Simulation summary

PBEsol, at the ground state's structure gives SrSiN2 in P21/c an estimated depth of the Ce³⁺ 5d level below the conduction band edge of 0.82 eV.
r2SCAN gives a neutral O vacancy in AgPaO3 in R-3c, no. 167 (O-rich limit) a defect formation enthalpy ΔH_f of 4.5 eV.
r2SCAN gives CsKNaPO4 in P213, no. 198 a mass per unit volume of 3.52 g/cc, an energy relative to competing phases of 47 meV/atom and a cohesion energy of 4.51 eV atom⁻¹.
r²SCAN+rVV10 predicts that SrCu2TiS4 in Ama2, no. 40 has a calculated minimum direct energy gap of 1.58 eV.
r2SCAN predicts that La5NSe4 in P-1, no. 2 has a formation energy from the elements of -2.1 eV atom⁻¹.
r²SCAN+rVV10 predicts that PoO(TeO3) in Pnma, no. 62 has a volume per atom of 16 A^3/atom.
PBEsol gives ordered TaNiIn0.75Ga0.25(111) surface in P-43m, no. 215 (NSP calculation) (remark: may be polar) a surface energy per unit area of 2.2 J m⁻².
r²SCAN+U gives Ni5Mn2O8 in Immm a modulus of rigidity of 90 GPa and a Young's modulus E of 230 GPa.
r²SCAN with the RPA's correction predicts that NiRu2Al3 in P-3m1, no. 164 has an average vacancy-set energy with RPA correction of 2.12 eV.
r2SCAN predicts that LuAg3O6 in P3121, no. 152 has a calculated minimum direct energy gap of 0.86 eV.
r²SCAN+rVV10 gives Ca7Ge2S6 in R-3m, no. 166 a formation energy from the elements of -2.1 eV atom⁻¹.
r2SCAN predicts that Pd2MnIn in Fm-3m has a modulus of rigidity of 33 GPa and a Young's modulus E of 92 GPa.
r2SCAN gives LaFeGe2 in P-1 a maximum local moment m_max of 2.41 Bohr magnetons, a spontaneous magnetization of 0.00 T, an absolute DOS spin polarization at E_F of 0.00 % and an energetic preference for ferromagnetism over the lowest-lying alternative ordering of -77 meV per magnetic atom.
r2SCAN predicts that corundum-type vanadium sesquioxide has a formation energy from the elements of -2.7 eV atom⁻¹. When it is measured, the formation enthalpy is -1218.8 kJ/mol (hexagonal, 298 K).
HSE06 gives ordered Na0.5Li0.5ZnGaSi3S3 in C2/m, no. 12 a calculated minimum direct energy gap of 1.36 eV.
r²SCAN+U predicts that Hg2Mn3O8 in C2/m has a formation energy from the elements of -1.4 eV atom⁻¹.
r2SCAN predicts that RaSi2S5 in Fd-3m, no. 227 has a volume per atom of 26 A^3/atom.
r2SCAN gives HfNi3Cu2 in R3m, no. 160 a formation energy from the elements of -0.3 eV atom⁻¹.
the study of doping limits (r²SCAN+rVV10, against HSE06's band edges) gives K2Sn2O3 in Pmna an n-type doping limit (E_CBM − E_F) of -0.10 eV and a p-type pinning energy relative to the VBM of -0.87 eV.
r2SCAN predicts that SnGe3O6 in R3 has a bulk elastic modulus of 40 GPa.
r²SCAN+rVV10 gives BeWN2(20-21) surface in P63mc, no. 186 (remark: may be polar) a surface energy per unit area of 3.0 J m⁻².
r²SCAN+U gives SrLa3MgCoO8 in Cm, no. 8 a total magnetic moment per atom of 0.1 μB per atom.
r2SCAN gives PbGe12Si11O48(-111) surface in P1, no. 1 (remark: may be polar) a surface energy per unit area of 1.4 J m⁻².
r2SCAN predicts that Ni6GaGe2Sb in Pmc21, no. 26 has a total magnetic moment per atom of 0.0 μB per atom.